* IrCl₄(H₂O)₂⁻ (aq), octahedral, singlet: B3LYP-D4/C-PCM with 12 explicit outer waters average Ir–Cl bond length 2.390 angstrom, average Ir–Ow bond distance 2.107 angstrom, hydrogen-bond number NHB (donor: solute, acceptor: outer waters) 4, number of hydrogen bonds accepted from outer-sphere water molecules 8
* [IrCl₂(H₂O)₄]⁺(aq), octahedral, singlet: B3LYP-D4/C-PCM with 12 explicit outer waters average Ir–Cl bond length 2.389 angstrom, average Ir–Ow bond distance 2.074 angstrom, hydrogen-bond number NHB (donor: solute, acceptor: outer waters) 8, number of hydrogen bonds accepted from outer-sphere water molecules 5
* [IrCl₅(H₂O)]²⁻(aq), octahedral, singlet: B3LYP-D4/C-PCM with 12 explicit outer waters average Ir–Cl bond length 2.400 angstrom, average Ir–Ow bond distance 2.104 angstrom, hydrogen-bond number NHB (donor: solute, acceptor: outer waters) 2, number of hydrogen bonds accepted from outer-sphere water molecules 9